First-principles data

Q: What does HISS give for Zr2Fe3Ni (P63/mmc) (remark: doubtful: the run may have ended in a false, metastable or unconverged electronic or spin state)?
A: The N(E) within ~0.4 eV of EF is 0.496 states/eV per atom, the DOS spin polarization near EF is 9.03 % and the largest atomic spin magnetic moment is 3.069 μB.

Task: estimate the r2SCAN result for the Ag4Cu(110) surface (P4/mmm) (8.0 Å film) (remark: doubtful).
Answer: N(E) within ~0.2 eV of EF 0.258 states/eV per atom